Simulation summary

## rhombohedral Mn2FeTaO6 [R3]
r2SCAN+U results
D_calc: 6.59 g/cm³
energy relative to competing phases: 29 meV/atom

## BaCd2P2 [P63/mmc]
r²SCAN results
D_calc: 5.47 g/cm³
energy relative to competing phases: 17 meV/atom
atomisation energy per atom: 2.93 eV per atom

## orthorhombic Cs2LiVO4 [Cmc21]
PBE results
D_calc: 4.06 g/cm³
atomisation energy per atom: 4.88 eV per atom

## RbAg2AsS4 [I-42m]
r²SCAN results
D_calc: 4.29 g/cm³
energy relative to competing phases: -9 meV/atom
atomisation energy per atom: 3.11 eV per atom

## Ba12Cl5F19 [P-62m]
r²SCAN results
D_calc: 4.96 g/cm³
energy relative to competing phases: 5 meV/atom
atomisation energy per atom: 5.27 eV per atom

## Y2TeSeS [R3m]
r2SCAN+rVV10 results
D_calc: 4.81 g/cm³
energy relative to competing phases: 133 meV/atom
atomisation energy per atom: 5.36 eV per atom

## orthorhombic Mn2NiBe [Pmma]
r2SCAN+rVV10 results
D_calc: 6.38 g/cm³
atomisation energy per atom: 4.04 eV per atom
total DOS at the Fermi energy: 0.588 per eV per atom

## rhombohedral PbGeO3 [R-3]
r²SCAN results
D_calc: 6.35 g/cm³
energy relative to competing phases: -20 meV/atom
atomisation energy per atom: 4.69 eV per atom
measured: PbGeO3 (phase not stated): density = 6.54 g/cm³ (single crystal)

## tetragonal Rb2AgMnF6 [I4/mmm]
r2SCAN+U results
D_calc: 4.59 g/cm³
energy relative to competing phases: 9 meV/atom

## FeVO4 [Cmcm]
r2SCAN+U results
D_calc: 3.96 g/cm³
measured: FeVO4 (P-1): density = 3.68 g/cm³

## orthorhombic ScSn2F7 [Cmcm]
r2SCAN+rVV10 results
D_calc: 3.87 g/cm³
energy relative to competing phases: 66 meV/atom
atomisation energy per atom: 4.84 eV per atom

## cubic Pa3Ir3Sb4 [I-43d]
r2SCAN+rVV10 results
D_calc: 13.15 g/cm³
energy relative to competing phases: -161 meV/atom
atomisation energy per atom: 6.35 eV per atom

## Ba2(NH2)2S [C2/m]
r²SCAN results
D_calc: 3.54 g/cm³
atomisation energy per atom: 3.88 eV per atom

## hexagonal BaCoO3 [P63/mmc]
r²SCAN results
D_calc: 6.60 g/cm³
energy relative to competing phases: 90 meV/atom
atomisation energy per atom: 5.01 eV per atom
total DOS at the Fermi energy: 0.72 per eV per atom
measured: BaCoO3 (BaNiO3 type, P63/mmc): density = 6.1 g/cm³

## trigonal BaFeTeO6 [P312]
r2SCAN+U results
D_calc: 5.14 g/cm³

## rhombohedral Na2Mg3Cl8 [R-3m], NM calculation
r2SCAN+rVV10 results
D_calc: 2.24 g/cm³
atomisation energy per atom: 3.60 eV per atom